According to HSE06 with spin–orbit coupling, negative charge carriers (e⁻) in trigonal MoWS4 (#164) has a peak τ-scaled power factor σS²/τ at 300 K under the constraint abs(S) ≥ 100 μV K⁻¹ of 12 ×10¹⁰ W/(m K² s).

At the r2SCAN level, EuSnTeO6 (P312) shows a largest phonon band gap of 6 cm-1.

At the r2SCAN with HSE06 band edges level, the point defect H(i) in rhombohedral RhF3 (#167) shows a no. of unpaired e⁻ (charge -1) of 2.

According to r2SCAN with spin–orbit coupling, TaNi14Zn (P4/mmm) has a magnetic anisotropy energy density of 0.24 MJ/m³, a magnetic anisotropy ΔE of 0.023 meV per magnetic atom, an anisotropy field of 1.3 T, a magnetic hardness parameter of 1.18 and a BH_max limit of 44 kJ/m³.

At the HSEsol level, tetragonal AuLaSb2 (#129) shows an elastic modulus C33 of 105 GPa, an elastic modulus C44 of 35.8 GPa and an elastic modulus C66 of 54.9 GPa.

At the r2SCAN level, monoclinic BiK3F7 (#8) shows a formation energy of -2.69 eV per atom.

At the HSE06 with spin–orbit coupling level, negative charge carriers (e⁻) in rhombohedral LaScB2O6 (#148) shows a Seebeck coefficient S at T = 900 K and doping concentration 1e+18 cm⁻³ of -783 μV K⁻¹, a Seebeck coefficient S at T = 900 K and doping concentration 1e+19 cm⁻³ of -585 μV K⁻¹, a Seebeck coefficient S at T = 900 K and doping concentration 1e+20 cm⁻³ of -387 μV K⁻¹ and a Seebeck coefficient S at T = 900 K and doping concentration 1e+21 cm⁻³ of -193 μV K⁻¹.

According to r2SCAN, tetragonal ZnCdPt2 (#123) has a Vzz at the Pt nucleus of 14.9 ×10²¹ V/m² and a ηQ(Pt) of 0.00.

At the r2SCAN+rVV10 level, monoclinic IrLa4TeS2 (#10) shows a Vzz at the Ir nucleus of -44.9 ×10²¹ V/m², a ηQ(Ir) of 0.19, an absolute value of the nuclear quadrupole coupling constant of iridium of 886 MHz and a highest pure quadrupole resonance frequency of iridium of 446 MHz.

At the r2SCAN level, cubic Sn12Au4Ba (#204) shows a Vzz at the Au nucleus of 7.60 ×10²¹ V/m², a ηQ(Au) of 0.00, an absolute value of the nuclear quadrupole coupling constant of gold of 100 MHz and a highest pure quadrupole resonance frequency of gold of 50.2 MHz.

According to r2SCAN with HSE06 band edges, the point defect Fe(Hf) in triclinic Hf2ON2 (#1) (site 1a at 0.53 0.76 0.72, in the growth that favours it most) (remark: further charges may be stable) has a formation energy in the -4 charge state with the Fermi level at the valence band maximum of 13.58 eV.

At the HSE06 with spin–orbit coupling level, hole transport in orthorhombic LaCa3P2N (#71) shows a Seebeck coefficient S at T = 600 K and doping concentration 1e+18 cm⁻³ of 607 μV K⁻¹, a Seebeck coefficient S at T = 600 K and doping concentration 1e+19 cm⁻³ of 410 μV K⁻¹, a Seebeck coefficient S at T = 600 K and doping concentration 1e+20 cm⁻³ of 222 μV K⁻¹ and a Seebeck coefficient S at T = 600 K and doping concentration 1e+21 cm⁻³ of 81 μV K⁻¹.

At the r2SCAN level, hexagonal AlZnMg6 (#187) shows an average partial charge on zinc by Bader partitioning of -3.49 e.

At the r2SCAN with HSE06 band edges level, the point defect S(F) in tetragonal ZnBa2F6 (#139) (site 4c at 0 0.5 0, in the growth that favours it most) (remark: further charges may be stable) shows a formation energy for EF in the middle of the band gap of 1.37 eV.

At the r2SCAN shifted to the HSE06 gap level, monoclinic Ru3ErBa4O12 (#8) (remark: 4f levels left out) shows an α at 589 nm (direct transitions only) of 12 per μm and a η_max of an ideal 0.5 μm thick solar cell (direct transitions only) of 26.8 %.

According to r2SCAN, tetragonal IrFeLaGe2 (#119) has a Vzz at the Ir nucleus of -0.54 ×10²¹ V/m², a ηQ(Ir) of 0.44, an absolute value of the nuclear quadrupole coupling constant of iridium of 10.7 MHz and a highest pure quadrupole resonance frequency of iridium of 5.53 MHz.

According to r2SCAN, hexagonal ZnTi4C2S (#187) has a stiffness matrix element C44 of 76.2 GPa.

According to r2SCAN with spin–orbit coupling, tetragonal RuMnYP2 (#119) has a magnetic anisotropy energy density of 0.82 MJ/m³ and a magnetic anisotropy ΔE of 0.39 meV per magnetic atom.

At the r2SCAN level, orthorhombic Cu2SiS3 (#36) (remark: signs depend on the cell's orientation) shows a Pockels coefficient r23 of 0.07 pm/V.

According to HSE06, cubic RuCaRa2O6 (#225) has a computed band gap of 1.06 eV.

At the r2SCAN with HSE06 band edges level, Ge vacancy in Y4Ti3GeO14 (R-3m) (in the growth that favours it most) shows a formation energy in the +4 charge state with the Fermi level at the valence band maximum of 0.73 eV and a formation energy in the +3 charge state with the Fermi level at the valence band maximum of 2.13 eV.

According to r2SCAN with spin–orbit coupling, negative charge carriers (e⁻) in shimazakiite-4O (Ca2B2O5) has a Seebeck coefficient S at T = 900 K and doping concentration 1e+18 cm⁻³ of -560 μV K⁻¹, a Seebeck coefficient S at T = 900 K and doping concentration 1e+19 cm⁻³ of -363 μV K⁻¹ and a Seebeck coefficient S at T = 900 K and doping concentration 1e+20 cm⁻³ of -176 μV K⁻¹.

At the r2SCAN with spin–orbit coupling level, tetragonal FeMoTi2 (#123) shows a local orbital moment on Ti for spin quantisation along the c axis of -0.017 Bohr magnetons, a local orbital moment on Fe for spin quantisation along the c axis of 0.050 Bohr magnetons and a Ti orbital magnetic moment (spin quantization axis along a) of -0.016 Bohr magnetons.

According to r2SCAN, Ga5Gd3O12 garnet (at 600 K) has a lattice thermal conductivity at a grain size of 100 nm of 2.4 W/m-K, a CV per unit volume of 3.25 MJ/(m³ K), a mode-heat-capacity-weighted average anharmonic linewidth as a percentage of frequency of 4.1 and a 3rd-order/2nd-order force ratio in percent for thermal displacements with classical statistics of 21.